First-principles data

VB (space group Cmcm, orthorhombic), lattice parameters set to MoB values by PBEsol -> EPC constant λ 0.241, conduction-electron mean free path at 300 K 9.221 nm